DFT results

hexagonal Os2BH in No. 194 by a learned potential, on a structure that the potential relaxed and DFT didn't -> V_MLIP (MLIP-relaxed geometry, not DFT-relaxed) 9.19 Å3/atom, energy of formation ΔE_f from a machine-learned interatomic potential at the geometry optimized with that potential rather than DFT 0.184 eV/atom, ΔE_MLIP vs. competing phases (MLIP-relaxed, not DFT-relaxed) 289 meV per atom
orthorhombic ordered Zr0.5Ti0.5O2 in No. 18 by r2SCAN -> ρ_calc 4.94 g/cm^3, energy relative to competing phases 56 meV per atom, energy of cohesion 7.10 eV/atom; vs experiment: Zr0.5Ti0.5O2 (orthorhombic, Pbcn): density = 5.15 g/cm³ (theoretical density from unit cell)
hexagonal PbTaS2 in No. 194 by r2SCAN -> ρ_calc 8.53 g/cm^3, D(E_F) 0.27 per eV per atom
tetragonal Mg2AgH in No. 119 by r2SCAN -> ρ_calc 4.25 g/cm^3, energy relative to competing phases 149 meV per atom, energy of cohesion 2.22 eV/atom, D(E_F) 0.18 per eV per atom
orthorhombic Hg2AlPSe2 in No. 36 by HSE06 -> theoretical electronic band gap 1.4 eV
hexagonal BaSmO(BO3) in No. 187 by r2SCAN -> maximum thickness-mode coupling k_t² for longitudinal bulk acoustic waves 4.7 %, piezoelectric charge coefficient d_33 along the direction of its maximum 13.4 pC/N, maximum longitudinal piezoelectric stress coefficient 1.39 C/m², max. clamped-film piezoelectric constant e31,f 1.95 C/m², maximum longitudinal piezoelectric voltage coefficient 50.3 mV m/N, maximum piezoelectric energy-harvesting FOM (e31,f)²/(ε_0ε_r) 15.9 GPa
orthorhombic Tl2HgS2 in No. 55 by r2SCAN+rVV10 -> mean atomic volume 27 Å3/atom
triclinic Na3Ge2Cl7 in No. 1 by r2SCAN+rVV10 -> magnetic moment per atom 0.0 μB per atom